Calculated properties

## O6PbSrTi2 (P4/mmm)
mBJ results
remark: doubtful
electron effective mass: 0.83 electron masses